Compound & System & Theory & Remark & Reaction energy for dissociation at 0 K [eV] \\
\hline
the gas-phase dissociation Ru(dmbd)(CO)3⁻ (rearranged) → Ru(dmbd)(CO)2⁻ + CO & dmbd: 2,3-dimethylbutadiene & ωB97M-V//ωB97X-D3(BJ) & not checked against measurements & 0.64 \\
gas-phase dissociation GaMe2(CH2tBu)⁻ → GaMe(CH2tBu)⁻ + CH3 & - & ωB97M-V//ωB97X-D3(BJ) & not checked against measurements; the ion is at best metastable & 2.03 \\
gas-phase reaction W(OH)⁻ → W + OH⁻ & - & ωB97M-V//ωB97X-D3(BJ) & not checked against measurements; includes a large, rough spin-orbit shift; a ground state's spin is unsure & 3.78 \\
gas-phase dissociation Al(C5Me5)Me⁺ → Al(C5Me5)⁺ + CH3 & - & ωB97M-V//ωB97X-D3(BJ) & not checked against measurements & 3.65 \\
the gas-phase dissociation GaH(NH3)⁺ → GaH + NH3⁺ & - & ωB97M-V//ωB97X-D3(BJ) & not checked against measurements & 3.47 \\
gas-phase dissociation B(SiH3)3⁺ (rearranged) → B(SiH3)2 + SiH3⁺ & - & ωB97M-V//ωB97X-D3(BJ) & not checked against measurements & 2.85 \\
removal of one neutral hydrogen atom from GaH(OH)$_2$⁺ in vacuum to leave Ga(OH)$_2$⁺ & - & ωB97M-V//ωB97X-D3(BJ) & not checked against measurements & 0.60 \\
gas-phase dissociation Ta(NtBu)(NMe2)2⁺ → Ta(NtBu)(NMe2)⁺ + NMe2 & - & ωB97M-V//ωB97X-D3(BJ) & not checked against measurements & 4.10 \\
loss of F⁻ from gaseous SiHFClI⁻ to give SiHClI & - & ωB97M-V//ωB97X-D3(BJ) & not checked against measurements & 3.93 \\
loss of O⁻ from gaseous GeOCl$_2$⁻ to give GeCl$_2$ & - & ωB97M-V//ωB97X-D3(BJ) & not checked against measurements; unsure, as CCSD(T) disagrees & 4.28 \\
gas-phase dissociation AlMe3(NMe3)⁺ → AlMe2(NMe3)⁺ + CH3 & - & ωB97M-V//ωB97X-D3(BJ) & not checked against measurements & 0.49 \\
loss of F⁻ from the loosely bound CHF$_2$I⁻ complex to give CHFI in the gas phase & - & ωB97M-V//ωB97X-D3(BJ) & not checked against measurements & 2.81 \\
the gas-phase dissociation MoCl5(NHMe2)⁺ → MoCl5⁺ + HNMe2 & - & ωB97M-V//ωB97X-D3(BJ) & not checked against measurements; far from the other functionals; a ground state's spin is unsure & 1.76 \\
the gas-phase dissociation PtCl2⁻ → PtCl + Cl⁻ & - & ωB97M-V//ωB97X-D3(BJ) & not checked against measurements & 3.37 \\
the gas-phase dissociation CClI2⁺ → CClI + I⁺ & - & ωB97M-V//ωB97X-D3(BJ) & not checked against measurements & 4.39 \\
gas-phase dissociation Zn(OEt)2⁻ → Zn(OEt)⁻ + OEt & - & ωB97M-V//ωB97X-D3(BJ) & not checked against measurements; a structure keeps a stray imaginary mode & 2.20 \\
gas-phase reaction SiOF$_2$⁻ → SiOF⁻ + F & - & ωB97M-V//ωB97X-D3(BJ) & not checked against measurements & 4.65 \\
gas-phase dissociation SnMe3(dmae)⁺ → SnMe3⁺ + dmae & dmae: 2-dimethylaminoethoxo & ωB97M-V//ωB97X-D3(BJ) & not checked against measurements & 2.73 \\
gas-phase dissociation of the loosely bound Pt(CO)$_3$(PH$_3$)⁻ complex into Pt(CO)$_3$⁻ and PH$_3$ & - & ωB97M-V//ωB97X-D3(BJ) & not checked against measurements & 0.17 \\
gas-phase dissociation Si(nBu)Cl2⁻ → SiCl2⁻ + nBu & - & ωB97M-V//ωB97X-D3(BJ) & not checked against measurements & 3.04 \\
loss of Cl⁻ from gaseous GaF$_2$Cl⁻ to give GaF$_2$ & - & ωB97M-V//ωB97X-D3(BJ) & not checked against measurements & 2.37 \\
BiBr$_2$⁺ → Br⁺ + BiBr in the gas phase & - & ωB97M-V//ωB97X-D3(BJ) & not checked against measurements & 5.74 \\
the gas-phase dissociation ZnF(OH)⁺ → ZnF + OH⁺ & - & ωB97M-V//ωB97X-D3(BJ) & not checked against measurements & 5.72 \\
the gas-phase dissociation GaMe(Me-amd)⁻ → GaMe + Me-amd⁻ & Me-amd: N,N'-dimethylacetamidinato & ωB97M-V//ωB97X-D3(BJ) & not checked against measurements & 1.34 \\
GaOF⁺ → F⁺ + GaO in the gas phase & - & ωB97M-V//ωB97X-D3(BJ) & not checked against measurements & 11.52 \\
gas-phase dissociation AlMe2(OtBu)⁻ → AlMe(OtBu) + CH3⁻ & - & ωB97M-V//ωB97X-D3(BJ) & not checked against measurements; the ion is at best metastable & 3.36 \\
GeHFCl$_2$⁺ → Cl⁺ + GeHFCl in the gas phase & - & ωB97M-V//ωB97X-D3(BJ) & not checked against measurements & 5.60 \\
dissociation of rearranged ZrH$_2$Cl$_2$⁺ into ZrH$_2$Cl and Cl⁺ in the gas phase & - & ωB97M-V//ωB97X-D3(BJ) & not checked against measurements; a structure keeps a stray imaginary mode & 9.76 \\
the gas-phase dissociation CF3COMe⁻ → CF3C(O)CH2 + H⁻ & parent molecule: 1,1,1-trifluoroacetone & ωB97M-V//ωB97X-D3(BJ) & not checked against measurements & 3.46 \\
gas-phase bond cleavage of the IO cation yielding O + I⁺ & - & ωB97M-V//ωB97X-D3(BJ) & not checked against measurements & 2.69 \\
gas-phase reaction AlH$_2$(CF$_3$)⁻ → AlH(CF$_3$)⁻ + H & - & ωB97M-V//ωB97X-D3(BJ) & not checked against measurements & 2.64 \\
gas-phase dissociation nPr⁺ (rearranged) → C3H6 + H⁺ & parent molecule: propyl radical & ωB97M-V//ωB97X-D3(BJ) & not checked against measurements & 7.75 \\